According to PBEsol, Zr4CN3 (space group P4/mmm) has a phonon-limited basal-plane resistivity at room temperature of 14.53 uOhm cm, a phonon-induced electrical resistivity in the c direction at room temperature of 14.72 uOhm cm, an electron-phonon coupling strength λ of 0.612 and an electron mean free path at room temperature of 6.279 nm.
According to r2SCAN, α-calcium (+2% biaxial (111) strain at constant perpendicular cell length) has a phonon-limited basal-plane resistivity at room temperature of 5.522 uOhm cm and an electron mean free path at room temperature of 26.51 nm. In experiments on unstrained Ca (fcc, Fm-3m), the resistivity is 3.6 μΩ cm (295 K).